Na3CrF6 (trisodium hexafluorochromate) in P2_1/c was studied in r²SCAN+U, where its magnetisation equals 0.29 T.
LiVF4 in P21/c was studied in r²SCAN+U, where its magnetisation equals 0.36 T.
K2Co(H2P2O7)2·2H2O in P-1 was studied in r²SCAN+U, where its magnetisation equals 0.098 T.
CsYbGaTe3 in Cmcm was studied in r²SCAN+rVV10, where its magnetisation equals 0.011 T and its spin polarisation at Fermi level equals -84 %.
Within r²SCAN+rVV10, AgNb4S8 in R3m is found to have a magnetisation of 0.088 T and a spin polarisation at Fermi level of -39 %.
Tl2Mn3S6 in C2/m was studied in DFT (r2SCAN), where its magnetisation equals 0.53 T and its spin polarisation at Fermi level equals 100 %.
Within DFT (r2SCAN), FeSb2 (iron diantimonide) in I4/mcm is found to have a magnetisation of 0.50 T and a spin polarisation at Fermi level of -26 %.
CaNi4Cu in F-43m was studied in DFT (r2SCAN), where its magnetisation equals 0.27 T and its spin polarisation at Fermi level equals -38 %.
Cs3Ca2CuCl9 in C2/m was studied in r²SCAN+rVV10, where its magnetisation equals 0.027 T.
Within DFT (r2SCAN), Co14NiIr in P4/mmm is found to have a magnetisation of 1.82 T and a spin polarisation at Fermi level of -61 %.
MoF5 (molybdenum(V) fluoride) in C2/c was studied in r²SCAN+U+rVV10, where its magnetisation equals 0.14 T.
Within r²SCAN+U, BiSnMoO6 in P4_2nm is found to have a magnetisation of 0.098 T.
NiNb2O6 (nickel(II) niobate) in P-1 was studied in r²SCAN+U, where its magnetisation equals 0.21 T.
Li2CePuCl8 in P2/m was studied in r²SCAN+U, where its magnetisation equals 0.22 T.
Within r²SCAN+U, Cu8Zn7Mo12O48 in P1 is found to have a magnetisation of 0.018 T and a spin polarisation at Fermi level of -11 %.
Within r²SCAN+U, KCaPuBr6 in P-31c is found to have a magnetisation of 0.17 T.